{"compound": "Zr6Zn2P", "space_group": "No. 189", "method": "hybrid DFT (HSE06)", "formation energy [eV/atom]": -0.52}
{"compound": "Sr2HfSe4", "space_group": "No. 55", "method": "DFT (r2SCAN)", "formation energy [eV/atom]": -1.99}
{"compound": "Mo2Ru4RhAl", "space_group": "R-3m", "method": "MACE-MPA-0 (machine-learned potential)", "formation energy [eV/atom]": -0.12}
{"compound": "V4TiO8", "space_group": "No. 12", "method": "DFT-PBEsol", "remark": "not the ground state", "formation energy [eV/atom]": -2.43}
{"compound": "CaLaZn", "space_group": "I4mm", "method": "DFT-PBEsol", "formation energy [eV/atom]": -0.15}
{"compound": "In4GaAs5", "space_group": "R3m", "method": "hybrid DFT (HSE06)", "remark": "doubtful: it includes the strain energy of another functional's geometry", "formation energy [eV/atom]": -0.36}
{"compound": "Hg2SnGeAs4", "space_group": "No. 121", "method": "DFT-PBEsol", "formation energy [eV/atom]": 0.05}
{"compound": "ordered In0.8Al0.2Sb", "space_group": "No. 44", "method": "DFT-PBEsol", "formation energy [eV/atom]": -0.08}
{"compound": "InGaAlP3", "space_group": "No. 156", "method": "DFT-PBEsol", "formation energy [eV/atom]": -0.37}
{"compound": "La2Ni4AsPN2", "space_group": "No. 38", "method": "DFT (LDA)", "remark": "doubtful: it includes the strain energy of another functional's geometry", "formation energy [eV/atom]": -0.94}
{"compound": "Sc2SeTe2", "space_group": "No. 166", "method": "r2SCAN+rVV10", "formation energy [eV/atom]": -1.56}
{"compound": "Ti3Pt", "space_group": "Pm-3n", "method": "DFT-PBEsol", "formation energy [eV/atom]": -0.68}